At the DFT-r2SCAN level, BaSr4In2 [R-3m, No. 166] shows a permittivity at 633 nm (ε1) of -2.1 and a permittivity at 633 nm (ε2) of 14.
At the DFT-r2SCAN level, Ti2Ni2Sn [Cmmm, No. 65] shows an electrons per atom (filled shells, Sn 5p) of 3.1 and a band centre from the Fermi level (filled shells, Sn 5p) of -3.41 eV.
According to r2SCAN+rVV10, Cs2Sr3Cl8 [C2/m, No. 12] has a mean electron mass of 0.50 electron masses.
At the DFT-HSE06 level, C10H10Br2HgN6O2 [P-1, No. 2] shows a calculated band gap of 3.16 eV.